DFT results

Task: estimate the r2SCAN result for an O atom (bonded to 1 In, 1 Ga and 1 Zn; 2.34 Å from the defect) at interstitial H (charge -1; as a hydroxyl; nearest metals Zn at 2.3 Å, In at 2.6 Å, In at 2.7 Å, In at 2.8 Å and Ga at 2.9 Å) in amorphous InGaZnO4 of low density (4.75 g/cm³) (remark: such values missed their lab check; a learned potential made the glass; metals trap two of the electrons, and in HSE06 such forms are almost never as stable as charge +1; includes a lasting rearrangement of the glass).
Answer: ¹⁷O C_Q 3.77 MHz and asymmetry ηQ of the quadrupole coupling tensor 0.46